Simulation summary

## bare Ru(0001), reaction RuCpEt(CO)2 → C9H9O2Ru* + H* (by C-H scission; RuCpEt(CO)2 = dicarbonyl(cyclopentadienyl)(ethyl)ruthenium) at a full inhibitor layer of butanethiol (bound by BuSH → C4H9S* + ½ H2; 5.7 per nm²), less one molecule per cell,, 1.57 nm² cell, gas at 10 Pa
transition-state theory on rev-vdW-DF2//r2SCAN+rVV10 results
remark: not checked against measurements; an unconfirmed saddle; assumes that the H is carried off; with estimated vibrations
log10 of the net turnover frequency in s⁻¹ at 150 °C, neglecting competing reactions: -14.3
log10 of the net turnover frequency in s⁻¹ at 250 °C, neglecting competing reactions: -12.1
log10 of the net turnover frequency in s⁻¹ at 350 °C, neglecting competing reactions: -10.6

## OH-terminated amorphous Al2O3 (7.2 OH nm⁻²), reaction MoCl5 → MoCl4* + Cl* at a full inhibitor layer of pivalic acid (bound by tBuCOOH + OH* → C5H9O2* + H2O; 3.6 per nm²), less one molecule per cell,, 1.11 nm² supercell, gas pressure 10 Pa
transition-state theory on r2SCAN+rVV10 results
remark: not checked against measurements; a surface atom is drawn up, over an unknown barrier; from a constrained structure, not a true saddle; in the adsorbed product the ligand only bridges to the surface; one patch of a glass that a learned potential made; other bonds change too; the constraint may raise the top; the slab has a lower form; with estimated vibrations
log10 of the net turnover frequency in s⁻¹ at 250 °C, neglecting competing reactions: -1.9
log10 of the net turnover frequency in s⁻¹ at 400 °C, neglecting competing reactions: -2.0
log10 of the net turnover frequency in s⁻¹ at 550 °C, neglecting competing reactions: -2.3

## OH-terminated amorphous SiO2 (4.1 OH nm⁻²), reaction O-H* + Ru(tmm)(CO)3 → O-Ru(CO)3(tmm·H)* (Ru(tmm)(CO)3 = tricarbonyl(trimethylenemethane)ruthenium) at a full inhibitor layer of 1,2,4-triazole (bound by triazole + OH* → C2H2N3* + H2O; 3.4 per nm²), 1.45 nm² supercell, gas pressure 10 Pa
transition-state theory on r2SCAN+rVV10 results
remark: not checked against measurements; an unconfirmed saddle; one patch of a glass that a learned potential made; the product can fall back, so it assumes a further step that takes 1 s; the slab has a lower form; with estimated vibrations
log10 of the net turnover frequency in s⁻¹ at 150 °C, neglecting competing reactions: -34.9
log10 of the net turnover frequency in s⁻¹ at 250 °C, neglecting competing reactions: -31.0
log10 of the net turnover frequency in s⁻¹ at 350 °C, neglecting competing reactions: -28.3

## amorphous Si3N4, surface groups: 4.3 NH2/nm² + 4.3 NH/nm², reaction WF6 → WF5* + F* at a full inhibitor layer of acetylacetone (enol) (bound by Hacac + NH2* → C5H7O2* + NH3; 3.4 per nm²), 1.16 nm² supercell, gas pressure 10 Pa
transition-state theory on HSE06-D3(BJ)//r2SCAN+rVV10 results
remark: not checked against measurements; from a constrained structure, not a true saddle; its edge-sharing tetrahedra may be unusually reactive; one patch of a glass that a learned potential made; the product can fall back, so it assumes a further step that takes 1 s; the slab has a lower form; with estimated vibrations
log10 of the net turnover frequency in s⁻¹ at 250 °C, neglecting competing reactions: -15.7
log10 of the net turnover frequency in s⁻¹ at 400 °C, neglecting competing reactions: -14.9
log10 of the net turnover frequency in s⁻¹ at 550 °C, neglecting competing reactions: -14.4

## bare tungsten(110), reaction Ru(C6H6)(chd) → C12H13Ru* + H* (by C-H scission; Ru(C6H6)(chd) = (benzene)(1,3-cyclohexadiene)ruthenium), 1.13 nm² supercell, gas pressure 10 Pa
transition-state theory on r2SCAN+rVV10 results
remark: this method missed its lab check on sticking probabilities; crowded by its periodic images; the adsorbed molecule has a nearly broken bond
log10 of the net turnover frequency in s⁻¹ at 150 °C, neglecting competing reactions: 0.4
log10 of the net turnover frequency in s⁻¹ at 250 °C, neglecting competing reactions: 2.8
log10 of the net turnover frequency in s⁻¹ at 350 °C, neglecting competing reactions: 3.9
log10 of the net turnover frequency in s⁻¹ at 450 °C, neglecting competing reactions: 4.1

## bare copper(111), reaction BuCHCH2 → C6H11* + H* (by C-H scission; BuCHCH2 = 1-hexene), 0.88 nm² supercell, gas pressure 10 Pa
transition-state theory on rev-vdW-DF2//r2SCAN+rVV10 results
remark: this method missed its lab check on sticking probabilities; assumes that the H is carried off
log10 of the net turnover frequency in s⁻¹ at 150 °C, neglecting competing reactions: -3.0
log10 of the net turnover frequency in s⁻¹ at 250 °C, neglecting competing reactions: -2.5
log10 of the net turnover frequency in s⁻¹ at 350 °C, neglecting competing reactions: -2.2
log10 of the net turnover frequency in s⁻¹ at 450 °C, neglecting competing reactions: -1.9

## clean TiN(100) surface, reaction GaMe3 → GaMe2* + Me* (GaMe3 = trimethylgallium), 1.16 nm² supercell, gas pressure 10 Pa
transition-state theory on optB88-vdW//r2SCAN+rVV10 results
remark: r2SCAN+rVV10 missed its lab check on sticking probabilities; the product can fall back, so it assumes a further step that takes 1 s; the saddle may be that of another motion; with estimated vibrations
log10 of the net turnover frequency in s⁻¹ at 150 °C, neglecting competing reactions: -6.6
log10 of the net turnover frequency in s⁻¹ at 250 °C, neglecting competing reactions: -7.9
log10 of the net turnover frequency in s⁻¹ at 350 °C, neglecting competing reactions: -9.0
log10 of the net turnover frequency in s⁻¹ at 450 °C, neglecting competing reactions: -9.8